Calculations on Hf2ONCl2 (R3m) with r2SCAN, for the best-conducting or the mean polarisation yield a photon energy at which the imaginary part of the interband dielectric function reaches 1 (highest-conductivity polarization or polarization average) of 0.83 eV and a lowest plasmon energy for the most conductive or the average polarisation of 0.80 eV.

With r2SCAN+rVV10, we obtain for Mg2Zn2Te3I2 (I-4m2) a volume of 33.2 Å3/atom.

Calculations on monoclinic potassium indium phosphide KInP (C2/m, monoclinic) with r2SCAN+rVV10 yield a net magnetization of 0.00 μ_B/atom.

Calculations on tetragonal Zr2CeGeO8 (I-42m, tetragonal) with DFT (r2SCAN) (remark: without LO-TO splitting) yield an ω_max(Γ) of 741 cm-1.

With DFT (PBEsol), we obtain for tetragonal tantalum nickel carbide Ta4NiC4 (I4/m, tetragonal) a B0 of 234 GPa.

Calculations on rhombohedral Sc3B3N (R-3m, rhombohedral) with DFT (PBEsol) yield a net magnetization of 0.00 μ_B/atom.

Calculations on rhombohedral Ca9MnO16As2 (R-3m, rhombohedral) with r2SCAN+U+rVV10 yield a formation energy per atom of -2.84 eV/atom.

With DFT (r2SCAN), we obtain for cubic tantalum cobalt nickel boride Ta2Co13Ni8B6 (Fm-3m, cubic) a volume of 9.8 Å3/atom.